{"formula": "step in which adsorbed MoO2Cl2 and adsorbed SiH3 react to give adsorbed MoO2Cl and adsorbed SiH3Cl on Si-terminated Mo5Si3(110)", "xc": "RPBE//rev-vdW-DF2", "reaction barrier referenced to the separately adsorbed reactants [eV]": 1.17}
{"formula": "the reaction C2H5* + O* → CH3CH* + OH* on Cu(111)", "xc": "r2SCAN+rVV10//rev-vdW-DF2", "remark": "the same calculation in rev-vdW-DF2 missed its lab check", "reaction barrier referenced to the separately adsorbed reactants [eV]": 1.14}
{"formula": "Al(CH3)2(ads) + TiBr4(ads) → Al(CH3)2Br(ads) + TiBr3(ads) on Al-terminated γ-TiAl(110)", "xc": "optB88-vdW//rev-vdW-DF2", "remark": "the same calculation in rev-vdW-DF2 missed its lab check; a lower minimum lies just before the saddle", "reaction barrier referenced to the separately adsorbed reactants [eV]": 0.05}
{"formula": "the reaction CHCHCO* + O* → CCHCO* + OH* on Ru(0001)", "xc": "rev-vdW-DF2", "remark": "this method missed its lab check", "reaction barrier referenced to the separately adsorbed reactants [eV]": 1.54}
{"formula": "reaction step IrCl(CO)3* + Al(CH3CH(CH2)CH3)2* → Ir(CO)3* + Al(CH3CH(CH2)CH3)2Cl* on IrAl(110) with both Al and Ir in the terminating layer", "xc": "RPBE//rev-vdW-DF2", "remark": "only an estimate, as no saddle converged; the top lies below the separated reactants or products", "reaction barrier referenced to the separately adsorbed reactants [eV]": -0.26}
{"formula": "reaction of surface-bound Mo(NH2)Cl3 with one hydrogen adatom that leaves Mo(NH2)Cl2 and HCl adsorbed on the Mo/N-terminated (001) face of beta-phase Mo2N", "xc": "optB88-vdW//rev-vdW-DF2", "remark": "the same calculation in rev-vdW-DF2 missed its lab check; the program warned about an electronic state; only an estimate, as no saddle converged", "reaction barrier referenced to the separately adsorbed reactants [eV]": 2.66}
{"formula": "the reaction N(CH3)3* + O* → CH3N(CH2)CH3* + OH* on W(110)", "xc": "r2SCAN+rVV10//rev-vdW-DF2", "remark": "the same calculation in rev-vdW-DF2 missed its lab check", "reaction barrier referenced to the separately adsorbed reactants [eV]": 1.47}
{"formula": "*C2H5 + *O → *C2H4 + *OH on Mo(321)", "xc": "RPBE//rev-vdW-DF2", "reaction barrier referenced to the separately adsorbed reactants [eV]": 1.58}
{"formula": "*C2H5 + *O → *C2H4 + *OH on Rh(211)", "xc": "optB88-vdW//rev-vdW-DF2", "remark": "the same calculation in rev-vdW-DF2 missed its lab check", "reaction barrier referenced to the separately adsorbed reactants [eV]": 1.23}
{"formula": "adsorbed Ru(C2H5)Cl3 + adsorbed H → adsorbed RuCl3 + adsorbed C2H6 on Al-terminated RuAl(100)", "xc": "r2SCAN+rVV10//rev-vdW-DF2", "remark": "the same calculation in rev-vdW-DF2 missed its lab check; a lower minimum lies just before the saddle", "reaction barrier referenced to the separately adsorbed reactants [eV]": 0.56}
{"formula": "*CHCHCHCCHCHO + *O → *CHCHCHCCHCO + *OH on Ir(111)", "xc": "optB88-vdW//rev-vdW-DF2", "remark": "the same calculation in rev-vdW-DF2 missed its lab check", "reaction barrier referenced to the separately adsorbed reactants [eV]": 1.77}
{"formula": "*NH3 + *Cl → *NH2 + *HCl on the mixed Co/Si-terminated CoSi2(110) surface", "xc": "rev-vdW-DF2", "remark": "this method missed its lab check", "reaction barrier referenced to the separately adsorbed reactants [eV]": 1.23}